The point defect C<sub>O</sub> in monoclinic HfO<sub>2</sub> [#14] (charge +3, spin 1/2, on the O site with 3 Hf at a mean 2.08 Å, about C1 symmetry, nucleus: Hf with 6 O at 2.06 to 2.19 Å and 1 C at 2.31 Å, 2.31 Å from the atom with the most spin) was studied in DD-PBE0 on HSE06 geometries (remark: the isotropic part lacks core polarization), where its Hf-177 isotropic HFCC equals 18.1 MHz and its dipolar ¹⁷⁷Hf hyperfine coupling constant T (A∥ = a<sub>iso</sub> + 2T) equals 11.1 MHz.